Computed values

Compound  Space group  Case  Functional  Remark  Result  observed
forsterite (Mg₂SiO₄)  -  temperature: 300  Boltzmann equation in r²SCAN  -  directionally averaged lattice contribution to the thermal conductivity at 300 K (DFT, r2SCAN) 10.77 W/m·K; lowest principal lattice thermal conductivity at 300 K from the phonon Boltzmann equation with r2SCAN force constants 6.49 W/m·K; anisotropy factor κ_lat(max)/κ_lat(min) at T = 300 K from the BTE with the r2SCAN meta-GGA 2.13; mean phonon Γ/ω at 300 K (r2SCAN BTE) 1.19 %; proportion of κL due to wave-like phonon tunnelling at 300 K (Boltzmann equation, r2SCAN) 4.87 %  thermal conductivity = 5.12 W/(m K) (forsterite)
orthorhombic RbSbTeO₆  Imma, no. 74  temperature: 300  Boltzmann equation in r²SCAN  -  directionally averaged lattice contribution to the thermal conductivity at 300 K (DFT, r2SCAN) 3.1 W/m·K; lowest principal lattice thermal conductivity at 300 K from the phonon Boltzmann equation with r2SCAN force constants 2.89 W/m·K; anisotropy factor κ_lat(max)/κ_lat(min) at T = 300 K from the BTE with the r2SCAN meta-GGA 1.19; mean phonon Γ/ω at 300 K (r2SCAN BTE) 2.65 %; proportion of κL due to wave-like phonon tunnelling at 300 K (Boltzmann equation, r2SCAN) 13.80 %  -
Th2(CN2)N2  P-3m1  temperature: 300  Boltzmann equation in r²SCAN  -  directionally averaged lattice contribution to the thermal conductivity at 300 K (DFT, r2SCAN) 8.5 W/m·K; lowest principal lattice thermal conductivity at 300 K from the phonon Boltzmann equation with r2SCAN force constants 3.84 W/m·K; anisotropy factor κ_lat(max)/κ_lat(min) at T = 300 K from the BTE with the r2SCAN meta-GGA 2.82; mean phonon Γ/ω at 300 K (r2SCAN BTE) 2.75 %; proportion of κL due to wave-like phonon tunnelling at 300 K (Boltzmann equation, r2SCAN) 1.46 %  -
orthorhombic EuAl₂S₄  Fddd, no. 70  temperature: 300  Boltzmann equation in r²SCAN  without scattering by spins  directionally averaged lattice contribution to the thermal conductivity at 300 K (DFT, r2SCAN) 2.88 W/m·K; lowest principal lattice thermal conductivity at 300 K from the phonon Boltzmann equation with r2SCAN force constants 1.97 W/m·K; anisotropy factor κ_lat(max)/κ_lat(min) at T = 300 K from the BTE with the r2SCAN meta-GGA 1.92  -
rhombohedral Ba₃Sr₄O₇  R-3m, no. 166  temperature: 300  Boltzmann equation in r²SCAN  -  directionally averaged lattice contribution to the thermal conductivity at 300 K (DFT, r2SCAN) 3.72 W/m·K; lowest principal lattice thermal conductivity at 300 K from the phonon Boltzmann equation with r2SCAN force constants 3.47 W/m·K; anisotropy factor κ_lat(max)/κ_lat(min) at T = 300 K from the BTE with the r2SCAN meta-GGA 1.11; mean phonon Γ/ω at 300 K (r2SCAN BTE) 4.28 %  -
Ca4HfZrO8  Pbam  temperature: 300  Boltzmann equation in r²SCAN  -  directionally averaged lattice contribution to the thermal conductivity at 300 K (DFT, r2SCAN) 7.03 W/m·K; lowest principal lattice thermal conductivity at 300 K from the phonon Boltzmann equation with r2SCAN force constants 5.44 W/m·K; anisotropy factor κ_lat(max)/κ_lat(min) at T = 300 K from the BTE with the r2SCAN meta-GGA 1.87; mean phonon Γ/ω at 300 K (r2SCAN BTE) 2.02 %; proportion of κL due to wave-like phonon tunnelling at 300 K (Boltzmann equation, r2SCAN) 8.62 %  -
ZnInAsTe  Pmm2  temperature: 300  Boltzmann equation in r²SCAN  -  directionally averaged lattice contribution to the thermal conductivity at 300 K (DFT, r2SCAN) 9.08 W/m·K; lowest principal lattice thermal conductivity at 300 K from the phonon Boltzmann equation with r2SCAN force constants 7.82 W/m·K; anisotropy factor κ_lat(max)/κ_lat(min) at T = 300 K from the BTE with the r2SCAN meta-GGA 1.31; mean phonon Γ/ω at 300 K (r2SCAN BTE) 1.36 %; proportion of κL due to wave-like phonon tunnelling at 300 K (Boltzmann equation, r2SCAN) 0.53 %  -
monoclinic La₃GaTe₂  C2/m, no. 12  temperature: 300  Boltzmann equation in r²SCAN  without scattering by electrons; metallic, and in good metals electrons carry most of the heat; the lattice part leaves out scattering by electrons, so may be too high  directionally averaged lattice contribution to the thermal conductivity at 300 K (DFT, r2SCAN) 9.65 W/m·K; lowest principal lattice thermal conductivity at 300 K from the phonon Boltzmann equation with r2SCAN force constants 8.97 W/m·K; anisotropy factor κ_lat(max)/κ_lat(min) at T = 300 K from the BTE with the r2SCAN meta-GGA 1.16  -
orthorhombic ZnGa₂GeN₄  Pmn2₁, no. 31  temperature: 300  Boltzmann equation in r²SCAN  -  directionally averaged lattice contribution to the thermal conductivity at 300 K (DFT, r2SCAN) 91.87 W/m·K; lowest principal lattice thermal conductivity at 300 K from the phonon Boltzmann equation with r2SCAN force constants 89.57 W/m·K; anisotropy factor κ_lat(max)/κ_lat(min) at T = 300 K from the BTE with the r2SCAN meta-GGA 1.06; mean phonon Γ/ω at 300 K (r2SCAN BTE) 0.45 %; proportion of κL due to wave-like phonon tunnelling at 300 K (Boltzmann equation, r2SCAN) 0.26 %  -
Cd2BeTe3  Cmc21  temperature: 300  Boltzmann equation in r²SCAN  -  directionally averaged lattice contribution to the thermal conductivity at 300 K (DFT, r2SCAN) 4.53 W/m·K; lowest principal lattice thermal conductivity at 300 K from the phonon Boltzmann equation with r2SCAN force constants 4.28 W/m·K; anisotropy factor κ_lat(max)/κ_lat(min) at T = 300 K from the BTE with the r2SCAN meta-GGA 1.12; mean phonon Γ/ω at 300 K (r2SCAN BTE) 1.02 %; proportion of κL due to wave-like phonon tunnelling at 300 K (Boltzmann equation, r2SCAN) 1.53 %  -
monoclinic Sc₂GeTe₄  C2/m, no. 12  temperature: 300  Boltzmann equation in r²SCAN  -  directionally averaged lattice contribution to the thermal conductivity at 300 K (DFT, r2SCAN) 0.96 W/m·K; lowest principal lattice thermal conductivity at 300 K from the phonon Boltzmann equation with r2SCAN force constants 0.68 W/m·K; anisotropy factor κ_lat(max)/κ_lat(min) at T = 300 K from the BTE with the r2SCAN meta-GGA 1.87; mean phonon Γ/ω at 300 K (r2SCAN BTE) 7.32 %; proportion of κL due to wave-like phonon tunnelling at 300 K (Boltzmann equation, r2SCAN) 21.37 %  -
monoclinic CdAl₄Sb₄S  Cm, no. 8  temperature: 300  Boltzmann equation in r²SCAN  -  directionally averaged lattice contribution to the thermal conductivity at 300 K (DFT, r2SCAN) 7.72 W/m·K; lowest principal lattice thermal conductivity at 300 K from the phonon Boltzmann equation with r2SCAN force constants 6.32 W/m·K; anisotropy factor κ_lat(max)/κ_lat(min) at T = 300 K from the BTE with the r2SCAN meta-GGA 1.56; mean phonon Γ/ω at 300 K (r2SCAN BTE) 0.74 %; proportion of κL due to wave-like phonon tunnelling at 300 K (Boltzmann equation, r2SCAN) 0.61 %  -
tetragonal ordered Cu₃Ta₀.₅Nb₀.₅Se₄  P-4m2, no. 115  temperature: 300  Boltzmann equation in r²SCAN  -  directionally averaged lattice contribution to the thermal conductivity at 300 K (DFT, r2SCAN) 5.16 W/m·K; lowest principal lattice thermal conductivity at 300 K from the phonon Boltzmann equation with r2SCAN force constants 4.99 W/m·K; anisotropy factor κ_lat(max)/κ_lat(min) at T = 300 K from the BTE with the r2SCAN meta-GGA 1.05; mode-averaged phonon linewidth normalized by frequency at 300 K with the r2SCAN meta-GGA 1.8 %; proportion of κL due to wave-like phonon tunnelling at 300 K (Boltzmann equation, r2SCAN) 1.71 %  -
orthorhombic BaY₂MgO₅  Pnma, no. 62  temperature: 300  Boltzmann equation in r²SCAN  -  directionally averaged lattice contribution to the thermal conductivity at 300 K (DFT, r2SCAN) 4.26 W/m·K; lowest principal lattice thermal conductivity at 300 K from the phonon Boltzmann equation with r2SCAN force constants 3.91 W/m·K; anisotropy factor κ_lat(max)/κ_lat(min) at T = 300 K from the BTE with the r2SCAN meta-GGA 1.23; mean phonon Γ/ω at 300 K (r2SCAN BTE) 2.07 %; proportion of κL due to wave-like phonon tunnelling at 300 K (Boltzmann equation, r2SCAN) 13.53 %  -
tetragonal Hg₃BeTe₄  I-42m, no. 121  temperature: 300  Boltzmann equation in r²SCAN  -  directionally averaged lattice contribution to the thermal conductivity at 300 K (DFT, r2SCAN) 0.841 W/m·K; lowest principal lattice thermal conductivity at 300 K from the phonon Boltzmann equation with r2SCAN force constants 0.77 W/m·K; anisotropy factor κ_lat(max)/κ_lat(min) at T = 300 K from the BTE with the r2SCAN meta-GGA 1.13; mean phonon Γ/ω at 300 K (r2SCAN BTE) 6.39 %; proportion of κL due to wave-like phonon tunnelling at 300 K (Boltzmann equation, r2SCAN) 11.24 %  -
monoclinic In₂AlN₃  Cm, no. 8  temperature: 300  Boltzmann equation in r²SCAN  -  directionally averaged lattice contribution to the thermal conductivity at 300 K (DFT, r2SCAN) 49.71 W/m·K; lowest principal lattice thermal conductivity at 300 K from the phonon Boltzmann equation with r2SCAN force constants 42.01 W/m·K; anisotropy factor κ_lat(max)/κ_lat(min) at T = 300 K from the BTE with the r2SCAN meta-GGA 1.47; mode-averaged phonon linewidth normalized by frequency at 300 K with the r2SCAN meta-GGA 0.4 %; proportion of κL due to wave-like phonon tunnelling at 300 K (Boltzmann equation, r2SCAN) 0.00 %  -
tetragonal Al₂SeO₆  P4₂/mnm, no. 136  temperature: 300  Boltzmann equation in r²SCAN  -  directionally averaged lattice contribution to the thermal conductivity at 300 K (DFT, r2SCAN) 37.82 W/m·K; lowest principal lattice thermal conductivity at 300 K from the phonon Boltzmann equation with r2SCAN force constants 35.52 W/m·K; anisotropy factor κ_lat(max)/κ_lat(min) at T = 300 K from the BTE with the r2SCAN meta-GGA 1.19; mean phonon Γ/ω at 300 K (r2SCAN BTE) 0.63 %; proportion of κL due to wave-like phonon tunnelling at 300 K (Boltzmann equation, r2SCAN) 1.43 %  -
orthorhombic Sn₃Te₄  Cmmm, no. 65  temperature: 300  Boltzmann equation in r²SCAN  without scattering by electrons; metallic, and in good metals electrons carry most of the heat; the lattice part leaves out scattering by electrons, so may be too high  directionally averaged lattice contribution to the thermal conductivity at 300 K (DFT, r2SCAN) 1.11 W/m·K; lowest principal lattice thermal conductivity at 300 K from the phonon Boltzmann equation with r2SCAN force constants 0.90 W/m·K; anisotropy factor κ_lat(max)/κ_lat(min) at T = 300 K from the BTE with the r2SCAN meta-GGA 1.52  -
chalcopyrite ZnSnAs₂  -  temperature: 300  Boltzmann equation in r²SCAN  -  directionally averaged lattice contribution to the thermal conductivity at 300 K (DFT, r2SCAN) 17.36 W/m·K; lowest principal lattice thermal conductivity at 300 K from the phonon Boltzmann equation with r2SCAN force constants 16.99 W/m·K; anisotropy factor κ_lat(max)/κ_lat(min) at T = 300 K from the BTE with the r2SCAN meta-GGA 1.06; mean phonon Γ/ω at 300 K (r2SCAN BTE) 1.10 %; proportion of κL due to wave-like phonon tunnelling at 300 K (Boltzmann equation, r2SCAN) 1.42 %  thermal conductivity = 15 W/(m K) (chalcopyrite, 300 K)
spinel MnCr₂S₄  -  temperature: 300  Boltzmann equation in r²SCAN  without scattering by spins  directionally averaged lattice contribution to the thermal conductivity at 300 K (DFT, r2SCAN) 18.24 W/m·K; lowest principal lattice thermal conductivity at 300 K from the phonon Boltzmann equation with r2SCAN force constants 18.24 W/m·K; anisotropy factor κ_lat(max)/κ_lat(min) at T = 300 K from the BTE with the r2SCAN meta-GGA 1.00  -
monoclinic ZnBeSi₂N₄  Pc, no. 7  temperature: 300  Boltzmann equation in r²SCAN  -  directionally averaged lattice contribution to the thermal conductivity at 300 K (DFT, r2SCAN) 36.84 W/m·K; lowest principal lattice thermal conductivity at 300 K from the phonon Boltzmann equation with r2SCAN force constants 34.04 W/m·K; anisotropy factor κ_lat(max)/κ_lat(min) at T = 300 K from the BTE with the r2SCAN meta-GGA 1.18; mean phonon Γ/ω at 300 K (r2SCAN BTE) 0.44 %; proportion of κL due to wave-like phonon tunnelling at 300 K (Boltzmann equation, r2SCAN) 0.53 %  -
tetragonal Cu₃PSe₄  I-42m, no. 121  temperature: 300  Boltzmann equation in r²SCAN  -  directionally averaged lattice contribution to the thermal conductivity at 300 K (DFT, r2SCAN) 3.24 W/m·K; lowest principal lattice thermal conductivity at 300 K from the phonon Boltzmann equation with r2SCAN force constants 3.13 W/m·K; anisotropy factor κ_lat(max)/κ_lat(min) at T = 300 K from the BTE with the r2SCAN meta-GGA 1.05; mean phonon Γ/ω at 300 K (r2SCAN BTE) 3.87 %; proportion of κL due to wave-like phonon tunnelling at 300 K (Boltzmann equation, r2SCAN) 3.84 %  -
SrGeTeO6  P312  temperature: 300  Boltzmann equation in r²SCAN  -  directionally averaged lattice contribution to the thermal conductivity at 300 K (DFT, r2SCAN) 10.3 W/m·K; lowest principal lattice thermal conductivity at 300 K from the phonon Boltzmann equation with r2SCAN force constants 5.82 W/m·K; anisotropy factor κ_lat(max)/κ_lat(min) at T = 300 K from the BTE with the r2SCAN meta-GGA 2.15; mean phonon Γ/ω at 300 K (r2SCAN BTE) 1.10 %; proportion of κL due to wave-like phonon tunnelling at 300 K (Boltzmann equation, r2SCAN) 2.00 %  -
CrGeO4  Cmmm  temperature: 300  Boltzmann equation in r²SCAN  without scattering by electrons or spins; metallic, and in good metals electrons carry most of the heat; the lattice part leaves out scattering by electrons, so may be too high  directionally averaged lattice contribution to the thermal conductivity at 300 K (DFT, r2SCAN) 28.3 W/m·K; lowest principal lattice thermal conductivity at 300 K from the phonon Boltzmann equation with r2SCAN force constants 18.44 W/m·K; anisotropy factor κ_lat(max)/κ_lat(min) at T = 300 K from the BTE with the r2SCAN meta-GGA 2.23  -